Computed values

## a 5-layer stack of BN in Ab Ca Ac Ca Ab stacking, sites lettered from the bottom, anions in capitals
HSE06 on r²SCAN+rVV10 geometries results
remark: not checked against measurements
conduction band minimum relative to the vacuum above (at M): -0.899 eV
share of the conduction band minimum on layer 1 from the bottom: 7 %
share of the conduction band minimum on layer 2 from the bottom: 24 %
share of the conduction band minimum on layer 3 from the bottom: 37 %
share of the conduction band minimum on layer 4 from the bottom: 24 %
share of the conduction band minimum on layer 5 from the bottom: 7 %